| Compound | Case | Theory | Remark | NQCC C_Q for Ga-71 [MHz] |
|---|---|---|---|---|
| amorphous InGaZnO₄ (a-InGaZnO₄) | Ga atom (bonded to 4 O; to 5 O without the defect; 2.15 Å from the defect) at an O vacancy (charge +2; the missing O was bonded to 2 Ga and 1 Zn; nearest metals Ga at 2.1 Å, Zn at 2.2 Å, Ga at 2.6 Å, Zn at 3.0 Å and In at 3.2 Å) | LAK on r²SCAN geometries | such values missed their lab check; a learned potential made the glass | -13.5 |